First-principles data

At the r2SCAN meta-GGA level, a (010)-oriented Pb5SSe2Te2 surface (C2/m) (8.8 Å slab) shows a valence band maximum below the vacuum level of 4.84 eV.